Mg2ZnAl2 (P2/m) by DFT-HSE06 (remark: without LO-TO splitting) → highest Γ-point phonon frequency 343 cm⁻¹
Mg2YSbO6 (R3) by DFT-PBEsol (remark: doubtful) → reciprocal of the direction-averaged inverse hole effective mass 3.285 m_0
BaHgAsF (P4/nmm) by PET-MAD-S 1.6 (machine-learned potential) → frequency of the lowest Γ-point optical mode (negative values denote imaginary frequencies) 29.50 cm⁻¹
TaZr3Co4 (Pmmm) by DFT-PBEsol → average DOS within approximately ±0.2 eV of the Fermi level 1.106 states/eV per atom, spin polarization near the Fermi level 8.03 %, highest spin magnetic moment among all atomic sites 0.857 Bohr magnetons, magneto-crystalline anisotropy energy per atom (positive values indicate an easy axis) 0.015 meV atom⁻¹, K_MCA (> 0 for an easy axis) 0.161 MJ/m³, atomic orbital magnetic moment (most magnetic element) 0.023 Bohr magnetons
CdGe3C2 (P3m1) by DFT-r2SCAN → V/N 16.9 Å^3/atom
ordered W3Te0.5S1.5 (Amm2) by r2SCAN+rVV10 → D_calc 12.47 g cm⁻³, average nearest-neighbor distance ⟨d_NN⟩ 2.540 Å, cell parameter a 4.227 Å, cell parameter along the b axis 4.216 Å, c-axis lattice parameter 19.82 Å, ⟨d_NN⟩ (Te site, 8-fold coordination) 2.979 Å
Y2SeO6 (I-42m) by rMS-RPBEl (remark: doubtful) → reciprocal of the direction-averaged inverse hole effective mass 2.294 m_0
B7As3Sb4 (R3), -3.6% biaxial strain in the (0001) plane, other dimensions held by DFT-HSE06 → calculated minimum direct band gap 2.339 eV, reciprocal of the direction-averaged inverse hole effective mass 0.238 m_0, ⟨σ_∥⟩ (tension positive) -14.20 GPa
AgIn4AlSe8 (P-42m) by MACE-MPA-0+D3(BJ) (machine-learned potential) → V/N 27.6 Å^3/atom
SnGaCl5 (Immm) by DFT-PBEsol → formation enthalpy -0.99 eV/atom
PuIr3B2 (P6/mmm), biaxially strained by +1.6% in the (0001) plane by r2SCAN+SOC → magnetization M 0.85 μB per atom
Ca6In2O (Fm-3m) by PBEsol+D3(BJ) (remark: doubtful: it includes the strain energy of another functional's geometry) → formation enthalpy -0.96 eV/atom
Sn7STe6 (C2/m) by DFT-r2SCAN → ⟨d_NN⟩ (Sn site, 6-fold coordination) 3.152 Å
NbSn2Te3SSe2 (Cm) by r2SCAN+D3(BJ) → bulk modulus K 27 GPa
Sn4S6SeTe (P3m1) by vdW-DF-cx → average DOS within approximately ±0.4 eV of the Fermi level 0.171 states/eV per atom
Rh7Au (Fm-3m) by DFT-r2SCAN → bulk modulus K 261 GPa
Lu2NO (P4/mmm) by DFT-PBEsol → V/N 12.7 Å^3/atom
La4GeAsTe2 (P2/m) by mBEEF (remark: doubtful: it includes the strain energy of another functional's geometry) → formation enthalpy -1.61 eV/atom
La4Ti3O12 (R-3), at 12 GPa by DFT-HSE06 → volume change -6.190 %
Ga6AlInAs7Sb (Cm) by DFT-HSE06 → calculated energy band gap 1.04 eV
CoFeBi2O8 (Cmmm), biaxially strained by +1.5% in the (100) plane by MACE-MPA-0 (machine-learned potential) → E(ε) − E(0) 4.688 meV atom⁻¹, ⟨σ_∥⟩ (tension positive) 3.878 GPa
ε-TeI4, +2.4% (001) biaxial strain, out-of-plane dimension fixed by rev-vdW-DF2 → conduction-band effective mass 1.24 m_0
Cu7Ag2 (P-31m), sheared by +1.5% between the [0001] and [1-100] axes by DFT-r2SCAN (remark: doubtful) → average DOS within approximately ±0.2 eV of the Fermi level 0.252 states/eV per atom
Co2WSi3 (P-4m2) by SOGGA → Voigt–Reuss–Hill shear modulus 111.5 GPa, polycrystalline Young's modulus (Hill) 286.6 GPa, elastic tensor component C11 399.1 GPa, elastic tensor component C12 114.0 GPa, elastic tensor component C13 150.2 GPa, elastic tensor component C33 378.1 GPa